According to DFT-r2SCAN, dicalcium diarsenate (space group P21, monoclinic) has a magnetic moment per atom of 0.00 Bohr magnetons per atom. According to r²SCAN+rVV10, H2K4S6 (space group P1, triclinic) has a magnetic moment per atom of 0.00 Bohr magnetons per atom. At the DFT-r2SCAN level, the Mg-V-Cu compound MgV6Cu7 (space group C2/m, monoclinic) shows a magnetic moment per atom of 0.00 Bohr magnetons per atom. At the DFT-r2SCAN level, the titanium tin oxide Ti2SnO6 (space group C2/c, monoclinic) shows a magnetic moment per atom of 0.00 Bohr magnetons per atom. According to HSEsol, Ge3O8Si (space group P21/c, monoclinic) has a magnetic moment per atom of 0.00 Bohr magnetons per atom. At the r²SCAN+U level, copper(I) chromite (space group P63/mmc, hexagonal) shows a magnetic moment per atom of 0.00 Bohr magnetons per atom. According to r²SCAN+rVV10, silicon ditelluride (space group I41/acd, tetragonal) has a magnetic moment per atom of 0.00 Bohr magnetons per atom. At the r²SCAN+rVV10 level, the W-Sn-Bi compound W23Sn3Bi3 (space group P4mm, tetragonal) shows a magnetic moment per atom of 0.00 Bohr magnetons per atom. At the DFT-r2SCAN level, the Ba-La-Ac-Au compound BaLa2Ac2Au4 (space group Immm, orthorhombic) shows a magnetic moment per atom of 0.00 Bohr magnetons per atom. According to DFT-r2SCAN, SiPN3 (space group Cc) has a magnetic moment per atom of 0.00 Bohr magnetons per atom. At the DFT-r2SCAN level, the Y-Rh-Pd compound Y10Rh3Pd27 (space group I4, tetragonal) (remark: the magnetic order is undecided) shows a magnetic moment per atom of 0.06 Bohr magnetons per atom. At the DFT-r2SCAN level, niobium(II) sulfide (space group I41md, tetragonal) shows a magnetic moment per atom of 0.00 Bohr magnetons per atom.